DFT results

[r2SCAN+rVV10] (Mg, W) co-doped layered hexagonal AlN with 12.5% Mg and 4.17% W on the cation sites, layers held flat, fully relaxed, single Al40Mg6W2N48 SQS: mean net Bader charge of Al = 2.52 e, mean net Bader charge of Mg = 1.71 e, mean net Bader charge of W = 2.55 e, mean net Bader charge of N = -2.42 e
[r2SCAN+rVV10] monoclinic (P21/c) ZrO2 with Al on 12.5% of the cation sites and compensating vacancies on 3.12% of the O sites, with the dopants filling adjacent cation planes in turn, normal to the polar phase's b axis, stress-free, Zr28Al4O62 cell (remark: the monoclinic phase is strongly distorted): mean net Bader charge of Al = 2.58 e
[r2SCAN+rVV10] Pca21-phase Hf0.5Zr0.5O2 doped with 6.25% Al and 3.12% Ti (cation-site basis) and containing 1.56% compensating O vacancies (O-site basis), fully relaxed, single Zr15Hf14Al2TiO63 SQS: mean net Bader charge of Al = 2.59 e, mean net Bader charge of Hf = 2.73 e, mean net Bader charge of Zr = 2.69 e, mean net Bader charge of Ti = 2.35 e, mean net Bader charge of O = -1.36 e
[r2SCAN+rVV10] (Ca, Hf) co-doped layered hexagonal AlN with 16.7% Ca and 16.7% Hf on the cation sites, layers held flat, -2% biaxial strain relative to the wurtzite phase's (0001) plane, one Al32Ca8Hf8N48 SQS cell: mean net Bader charge of Al = 2.50 e, mean net Bader charge of Ca = 1.38 e, mean net Bader charge of Hf = 2.32 e, mean net Bader charge of N = -2.28 e
[r2SCAN+rVV10] HfO2 in the orthorhombic Pbcn structure with 9.38% Al and 9.38% P substitution on the cation sublattice, fully relaxed, single Hf26Al3P3O64 SQS: mean net Bader charge of Al = 2.60 e, mean net Bader charge of Hf = 2.73 e, mean net Bader charge of P = 3.75 e, mean net Bader charge of O = -1.41 e
[r2SCAN+rVV10] B3-type AlN with cation-site occupancies of 16.7% Sr and 16.7% Ti, fully relaxed, single Al32Sr8Ti8N48 SQS: mean net Bader charge of Al = 2.47 e, mean net Bader charge of Ti = 2.00 e, mean net Bader charge of Sr = 1.42 e, mean net Bader charge of N = -2.22 e
[r2SCAN+rVV10] NaCl-type AlN with 12.5% In and 12.5% Gd substitution on the cation sublattice, fully relaxed, single Al36In6Gd6N48 SQS: mean net Bader charge of Al = 2.51 e, mean net Bader charge of Gd = 1.90 e, mean net Bader charge of In = 1.66 e, mean net Bader charge of N = -2.33 e
[r2SCAN+rVV10] B3-type AlN with cation-site occupancies of 25% Sr and 25% Ge, fully relaxed, single Al24Sr12Ge12N48 SQS: mean net Bader charge of Al = 2.47 e, mean net Bader charge of Ge = 1.96 e, mean net Bader charge of Sr = 1.43 e, mean net Bader charge of N = -2.08 e